Compound, Space group, System, Method, Remark, Result
CaGa₂SrZn₂, P3̄m1, -, r²SCAN, -, reflectivity (450 nm) 45 %; reflectivity (550 nm) 63 %; reflectivity (633 nm) 63 %; reflectivity (650 nm) 62 %
BMgNi₄, P6/mmm, -, r²SCAN, -, principal component of the electric field gradient at the boron site -0.87 ×10²¹ V/m²; asymmetry parameter of the electric field gradient at B 0.00; absolute value of eQV_zz/h at the boron nucleus 0.852 MHz; highest-frequency B NQR line 0.426 MHz
Cr₃Ga₂Mo₃, R32, -, r²SCAN, "metallic, and in good metals electrons carry most of the heat", B/G 1.46; longitudinal wave speed c_L 5.99 km/s; shear wave velocity 3.58 km/s; average elastic wave velocity v_m 3.96 km/s; Debye temp. 492 K; glass limit of κ_lat 1.3 W m-1 K-1
Rh₈ScY₃, R3m, -, r²SCAN, -, spectral extent of optical hyperbolicity 0.00 eV; interband ε_2 averaged over 800–2500 nm 61
Ir₅P₂Sc₂, P4/mmm, 193Ir nuclear gamma resonance (NGR) spectrum, r²SCAN, -, average isomer shift relative to Ir metal -0.03 mm/s
Cu₆NbTe₈Ti, P4̄m2, -, r²SCAN+rVV10, "metallic, and in good metals electrons carry most of the heat", B/G 1.81; longitudinal wave speed c_L 3.11 km/s; shear wave velocity 1.76 km/s; average elastic wave velocity v_m 1.95 km/s; Debye temp. 198 K; glass limit of κ_lat 0.43 W m-1 K-1
Al₂Au₄MgSc, R3̄m, -, r²SCAN, -, spectral extent of optical hyperbolicity 0.00 eV; interband ε_2 averaged over 800–2500 nm 43
HgIn₂SSe₃, P1, -, r²SCAN+rVV10, -, mean Bader charge on mercury atoms 0.44 e; mean Bader charge on indium atoms 1.17 e; mean Bader charge on selenium atoms -0.65 e; mean Bader charge on sulfur atoms -0.82 e
orthorhombic L-cysteine (C₃H₇NO₂S), -, -, r²SCAN+rVV10 shifted to the HSE06 gap, -, absorption threshold for vertical transitions at α = 1 μm⁻¹ 6.22 eV; computed energy difference ΔE (absorption onset minus band gap) 0.06 eV; absorption threshold for vertical transitions at α = 10 μm⁻¹ 6.38 eV; absorption coefficient at 589 nm from direct transitions 0.00 per μm; theoretical maximum power conversion efficiency of a 0.5 μm thick solar cell from direct absorption 0.0 %
BeK₂S₄Sn, I4̄, -, r²SCAN+rVV10 shifted to the HSE06 gap, -, real part of the refractive index at 589 nm with the electric field perpendicular to c 2.31; n_c(589 nm) 2.17
Mg₂SnZn₃, P6₃/mmc, -, r²SCAN, -, electronic density of states at the Fermi level N(E_F) 0.30 per eV per atom
3R-LiS₂Ti, -, -, r²SCAN, -, logarithmic derivative of the magnetic moment with respect to volume 0.31; hydrostatic bulk modulus 64.7 GPa
AgCa₂Sn₅, I4̄2m, -, r²SCAN, -, electronic density of states N(E_F) with SO coupling 0.42 per eV per atom
Bi₄Ca₂Sr₃, P2₁/c, -, r²SCAN+rVV10, -, m_e* (DOS) 2.6 m₀; N_c at 300 K 1.1e+20 cm^-3; E_CB2 − E_CB1 0.00 eV; valence-band hole effective mass 0.59 m₀; hole DOS mass m_dh 1.0 m₀; hole effective density of states (Nv) at 300 K 2.5e+19 cm^-3
Cu₂NiPt, C2/m, -, r²SCAN, -, electronic density of states N(E_F) with SO coupling 0.47 per eV per atom; cohesive energy with SOC 4.47 eV atom⁻¹
CeCsLiSe₃, P2₁/m, -, r²SCAN+rVV10, -, nearest-neighbour bond length d(Li–Se) 2.54 Å; nearest-neighbour bond length d(Ce–Se) 2.76 Å; nearest-neighbour bond length d(Cs–Se) 3.66 Å